Relaxed structures from a DFT study of P on Si's site next to Ti on Hf's site in HfSiO4 (I41/amd)

They can include metastable forms, forms that only their symmetry keeps from distorting, and reference structures, such as a clean host or a free molecule. Many lattices were held, and may come from another functional. Learned potentials proposed many of the starting structures, and made any amorphous part.

A supercell with the defect (15 Hf, 64 O, 1 P, 15 Si and 1 Ti atoms, net moment 1 μB), relaxed in r2SCAN:
96
Lattice="-6.5812 -6.5812 -5.9708 -6.5812 6.5812 5.9708 -6.5812 6.5812 -5.9708" pbc="T T T"
O -13.135 0.427 -10.77
Si -13.154 1.645 -9.699
O -14.384 1.646 -8.637
O -11.949 1.646 -8.609
Hf -9.872 1.645 -8.204
O -9.872 -2.918 -7.82
O -9.872 -0.459 -7.792
O -16.453 3.724 -7.82
O -9.872 3.749 -7.792
O -13.162 3.72 -7.13
Si -9.872 -1.704 -6.74
Hf -13.16 1.646 -6.708
Si -16.453 4.933 -6.725
Si -9.872 4.995 -6.74
O -11.086 1.645 -6.298
O -8.657 1.645 -6.297
O -11.082 -1.676 -5.643
O -8.662 -1.675 -5.643
O -17.668 4.933 -5.649
O -15.239 4.932 -5.649
O -11.082 4.966 -5.643
O -8.663 4.967 -5.644
Hf -6.576 -1.643 -5.223
Si -9.872 1.645 -5.226
Hf -13.168 4.934 -5.223
Hf -6.576 4.934 -5.223
O -6.553 -3.717 -4.8
O -13.18 0.435 -4.796
O -6.562 0.435 -4.796
O -13.179 2.855 -4.796
O -6.562 2.855 -4.796
O -13.192 7.008 -4.799
O -9.871 7.052 -4.178
O -9.872 0.43 -4.149
O -9.872 2.861 -4.15
O -16.453 7.011 -4.138
Hf -9.872 -1.619 -3.75
Hf -9.872 4.91 -3.75
Si -13.188 1.645 -3.702
Si -6.554 1.645 -3.701
Hf -16.453 4.918 -3.726
Si -13.171 8.227 -3.728
O -7.801 -1.648 -3.317
O -5.371 -1.641 -3.317
O -14.373 4.931 -3.317
O -11.943 4.939 -3.317
O -7.801 4.939 -3.317
O -5.371 4.933 -3.317
O -11.943 1.646 -2.653
O -7.8 1.645 -2.653
O -11.941 8.227 -2.666
O -14.371 1.646 -2.584
O -5.372 1.645 -2.583
O -14.376 8.226 -2.638
Ti -3.289 1.646 -2.436
Si -6.583 -1.644 -2.237
Hf -9.871 1.645 -2.229
Si -13.161 4.935 -2.237
Si -6.583 4.935 -2.237
Hf -9.872 8.227 -2.214
O -9.872 -0.433 -1.832
O -3.291 -0.373 -1.85
O -9.872 3.723 -1.832
O -9.872 6.148 -1.85
O -6.589 -0.433 -1.153
O -13.156 3.724 -1.153
O -6.589 3.724 -1.153
O -13.164 6.152 -1.159
O -6.58 6.152 -1.159
O -13.164 10.301 -1.159
Si -9.872 4.939 -0.754
Hf -13.163 1.646 -0.734
Hf -6.581 1.645 -0.734
Hf -13.165 8.227 -0.737
O -11.083 8.226 -0.355
O -8.66 8.227 -0.355
O -11.084 1.645 -0.333
O -8.66 1.645 -0.333
O -4.51 1.646 -0.131
O -2.075 1.645 -0.136
O -11.087 4.939 0.322
O -8.658 4.94 0.322
Hf -6.587 4.937 0.748
Si -9.872 8.227 0.725
Si -9.872 1.645 0.754
P -3.291 1.645 0.769
O -6.611 2.864 1.172
O -3.29 2.82 1.792
O -9.872 2.861 1.832
O -9.872 7.004 1.776
O -9.872 9.449 1.775
Hf -9.872 4.954 2.245
O -7.792 4.94 2.654
O -5.362 4.933 2.654
Si -6.58 4.937 3.734
O -6.574 6.148 4.818

A supercell with the defect (15 Hf, 64 O, 1 P, 15 Si and 1 Ti atoms, net moment 1 μB), relaxed in HSE06:
96
Lattice="-6.5812 -6.5812 -5.9708 -6.5812 6.5812 5.9708 -6.5812 6.5812 -5.9708" pbc="T T T"
O -13.135 0.43 -10.773
Si -13.155 1.645 -9.699
O -14.381 1.645 -8.634
O -11.952 1.645 -8.607
Hf -9.872 1.646 -8.205
O -9.872 -2.909 -7.823
O -9.872 -0.458 -7.795
O -16.453 3.727 -7.823
O -9.872 3.75 -7.795
O -13.162 3.723 -7.128
Si -9.872 -1.699 -6.74
Hf -13.159 1.645 -6.708
Si -16.453 4.932 -6.725
Si -9.872 4.99 -6.74
O -11.083 1.646 -6.3
O -8.66 1.646 -6.3
O -11.078 -1.671 -5.64
O -8.665 -1.671 -5.64
O -17.665 4.932 -5.646
O -15.241 4.932 -5.646
O -11.078 4.962 -5.641
O -8.665 4.961 -5.64
Hf -6.576 -1.644 -5.222
Si -9.872 1.646 -5.226
Hf -13.168 4.935 -5.223
Hf -6.576 4.934 -5.223
O -6.554 -3.72 -4.802
O -13.178 0.438 -4.799
O -6.565 0.438 -4.799
O -13.178 2.852 -4.799
O -6.565 2.852 -4.799
O -13.192 7.011 -4.802
O -9.871 7.054 -4.177
O -9.872 0.434 -4.146
O -9.872 2.857 -4.146
O -16.453 7.014 -4.136
Hf -9.872 -1.615 -3.75
Hf -9.872 4.906 -3.75
Si -13.186 1.645 -3.703
Si -6.556 1.645 -3.702
Hf -16.453 4.919 -3.725
Si -13.171 8.227 -3.728
O -7.798 -1.646 -3.319
O -5.374 -1.641 -3.319
O -14.37 4.933 -3.319
O -11.946 4.938 -3.319
O -7.798 4.937 -3.319
O -5.374 4.932 -3.319
O -11.944 8.227 -2.663
O -14.368 1.645 -2.585
O -11.946 1.645 -2.649
O -7.798 1.645 -2.649
O -5.375 1.645 -2.585
O -14.373 8.227 -2.636
Ti -3.289 1.645 -2.442
Si -6.583 -1.644 -2.237
Hf -9.872 1.646 -2.228
Si -13.16 4.934 -2.237
Si -6.583 4.934 -2.237
Hf -9.872 8.227 -2.212
O -3.29 -0.381 -1.852
O -9.872 6.146 -1.851
O -9.872 -0.435 -1.834
O -9.872 3.726 -1.834
O -6.589 -0.436 -1.15
O -13.156 3.727 -1.151
O -6.588 3.727 -1.151
O -13.163 6.149 -1.157
O -6.581 6.149 -1.157
O -13.163 10.304 -1.157
Si -9.872 4.94 -0.754
Hf -13.162 1.645 -0.735
Hf -6.582 1.645 -0.735
Hf -13.166 8.227 -0.737
O -11.081 8.227 -0.358
O -8.663 8.227 -0.358
O -11.081 1.646 -0.334
O -8.663 1.646 -0.335
O -4.509 1.645 -0.131
O -2.078 1.646 -0.136
O -11.084 4.94 0.325
O -8.66 4.94 0.325
Hf -6.587 4.937 0.748
Si -9.872 8.227 0.724
Si -9.872 1.646 0.754
P -3.292 1.645 0.77
O -6.61 2.861 1.169
O -3.29 2.818 1.794
O -9.872 2.858 1.835
O -9.872 7.008 1.777
O -9.871 9.446 1.778
Hf -9.872 4.954 2.246
O -7.789 4.94 2.652
O -5.365 4.935 2.652
Si -6.58 4.938 3.734
O -6.575 6.145 4.82

A supercell with the defect (15 Hf, 64 O, 1 P, 15 Si and 1 Ti atoms, net moment 1 μB), relaxed in PBEsol:
96
Lattice="-6.5812 -6.5812 -5.9708 -6.5812 6.5812 5.9708 -6.5812 6.5812 -5.9708" pbc="T T T"
O -13.132 0.424 -10.779
Si -13.153 1.645 -9.698
O -14.385 1.645 -8.626
O -11.946 1.645 -8.599
Hf -9.872 1.646 -8.202
O -9.872 -2.925 -7.831
O -9.872 -0.458 -7.802
O -16.453 3.722 -7.831
O -9.872 3.749 -7.802
O -13.161 3.718 -7.121
Si -9.872 -1.707 -6.742
Hf -13.16 1.645 -6.708
Si -16.453 4.933 -6.726
Si -9.872 4.999 -6.742
O -11.089 1.646 -6.307
O -8.655 1.646 -6.306
O -11.084 -1.676 -5.635
O -8.66 -1.676 -5.635
O -17.669 4.932 -5.639
O -15.237 4.932 -5.639
O -11.084 4.967 -5.635
O -8.66 4.967 -5.635
Hf -6.577 -1.643 -5.223
Si -9.872 1.646 -5.225
Hf -13.167 4.934 -5.223
Hf -6.577 4.933 -5.223
O -6.551 -3.714 -4.808
O -13.182 0.433 -4.806
O -6.561 0.433 -4.806
O -13.182 2.857 -4.805
O -6.561 2.857 -4.805
O -13.195 7.005 -4.807
O -9.871 7.048 -4.168
O -9.872 0.429 -4.139
O -9.872 2.862 -4.139
O -16.453 7.009 -4.129
Hf -9.872 -1.62 -3.751
Hf -9.872 4.911 -3.751
Si -13.195 1.645 -3.7
Si -6.548 1.645 -3.7
Hf -16.453 4.919 -3.727
Si -13.172 8.227 -3.727
O -7.803 -1.647 -3.327
O -5.368 -1.639 -3.326
O -14.376 4.93 -3.326
O -11.941 4.939 -3.327
O -7.803 4.938 -3.327
O -5.368 4.93 -3.326
O -11.94 8.227 -2.656
O -14.382 1.645 -2.574
O -11.946 1.645 -2.642
O -7.798 1.645 -2.643
O -5.361 1.645 -2.574
O -14.379 8.226 -2.627
Ti -3.289 1.646 -2.442
Si -6.583 -1.643 -2.237
Hf -9.872 1.646 -2.23
Si -13.161 4.934 -2.237
Si -6.583 4.934 -2.237
Hf -9.872 8.227 -2.215
O -3.29 -0.365 -1.86
O -9.872 6.15 -1.86
O -9.872 -0.43 -1.842
O -9.872 3.721 -1.842
O -6.58 6.154 -1.15
O -13.164 10.299 -1.15
O -6.589 -0.431 -1.143
O -13.156 3.721 -1.144
O -6.589 3.721 -1.144
O -13.164 6.154 -1.15
Si -9.872 4.939 -0.755
Hf -13.163 1.645 -0.732
Hf -6.582 1.645 -0.732
Hf -13.165 8.227 -0.737
O -11.086 8.228 -0.364
O -8.658 8.227 -0.364
O -11.086 1.646 -0.342
O -8.659 1.646 -0.343
O -4.517 1.645 -0.139
O -2.07 1.646 -0.145
O -11.088 4.94 0.332
O -8.656 4.94 0.332
Hf -6.586 4.938 0.748
Si -9.872 8.227 0.725
Si -9.872 1.646 0.755
P -3.292 1.645 0.768
O -6.614 2.867 1.164
O -3.29 2.824 1.803
O -9.872 2.864 1.843
O -9.872 7.003 1.786
O -9.872 9.451 1.787
Hf -9.872 4.954 2.244
O -7.795 4.943 2.645
O -5.36 4.934 2.644
Si -6.58 4.938 3.734
O -6.574 6.151 4.827

A supercell with the defect (15 Hf, 64 O, 1 P, 15 Si and 1 Ti atoms, net moment 1 μB), relaxed in RPBE:
96
Lattice="-6.5812 -6.5812 -5.9708 -6.5812 6.5812 5.9708 -6.5812 6.5812 -5.9708" pbc="T T T"
O -13.134 0.421 -10.769
Si -13.154 1.645 -9.698
O -14.389 1.645 -8.636
O -11.943 1.645 -8.609
Hf -9.872 1.646 -8.202
O -9.872 -2.93 -7.818
O -9.872 -0.454 -7.79
O -16.453 3.719 -7.82
O -9.871 3.745 -7.791
O -13.16 3.714 -7.131
Si -9.872 -1.707 -6.741
Hf -13.16 1.645 -6.707
Si -16.453 4.933 -6.725
Si -9.872 4.998 -6.741
O -11.092 1.646 -6.296
O -8.651 1.646 -6.296
O -11.087 -1.676 -5.645
O -8.656 -1.676 -5.645
O -17.673 4.932 -5.649
O -15.233 4.932 -5.649
O -11.087 4.967 -5.645
O -8.656 4.967 -5.645
Hf -6.577 -1.643 -5.222
Si -9.872 1.646 -5.225
Hf -13.167 4.934 -5.223
Hf -6.577 4.933 -5.223
O -6.553 -3.711 -4.798
O -13.182 0.43 -4.795
O -6.561 0.43 -4.795
O -13.182 2.861 -4.795
O -6.561 2.861 -4.795
O -13.193 7.002 -4.798
O -9.871 7.044 -4.178
O -9.872 0.425 -4.15
O -9.872 2.866 -4.149
O -16.453 7.005 -4.139
Hf -9.872 -1.62 -3.751
Hf -9.872 4.911 -3.751
Si -13.194 1.645 -3.7
Si -6.549 1.645 -3.7
Hf -16.453 4.919 -3.725
Si -13.172 8.227 -3.727
O -7.806 -1.649 -3.316
O -5.364 -1.639 -3.315
O -14.379 4.931 -3.315
O -11.937 4.94 -3.317
O -7.806 4.94 -3.317
O -5.364 4.931 -3.315
O -11.941 1.645 -2.654
O -7.803 1.645 -2.654
O -11.936 8.227 -2.666
O -14.383 1.645 -2.583
O -5.36 1.645 -2.582
O -14.382 8.226 -2.638
Ti -3.289 1.646 -2.435
Si -6.583 -1.644 -2.237
Hf -9.872 1.645 -2.23
Si -13.161 4.934 -2.237
Si -6.583 4.934 -2.237
Hf -9.872 8.227 -2.214
O -9.872 -0.427 -1.832
O -3.29 -0.36 -1.847
O -9.872 3.718 -1.832
O -9.872 6.153 -1.849
O -6.59 -0.427 -1.154
O -13.154 3.718 -1.154
O -6.59 3.718 -1.154
O -13.164 6.158 -1.16
O -6.579 6.158 -1.16
O -13.165 10.295 -1.16
Si -9.872 4.939 -0.754
Hf -13.163 1.645 -0.735
Hf -6.582 1.645 -0.735
Hf -13.165 8.227 -0.736
O -11.089 8.227 -0.353
O -8.655 8.227 -0.353
O -11.09 1.646 -0.332
O -8.655 1.646 -0.333
O -2.069 1.645 -0.15
O -4.517 1.645 -0.145
O -11.092 4.94 0.322
O -8.652 4.94 0.322
Hf -6.586 4.938 0.748
Si -9.872 8.227 0.727
Si -9.872 1.646 0.755
P -3.292 1.645 0.763
O -6.612 2.871 1.173
O -3.29 2.828 1.793
O -9.872 2.867 1.832
O -9.872 6.999 1.778
O -9.872 9.455 1.779
Hf -9.872 4.954 2.246
O -7.798 4.942 2.656
O -5.356 4.932 2.654
Si -6.58 4.938 3.734
O -6.573 6.154 4.817
